With r2SCAN, we obtain for an Ar interstitial defect in YAG (YAG) (remark: the guest may have taken a host atom's site) a Q_Bader(Ar), q = +2 of -0.06 e.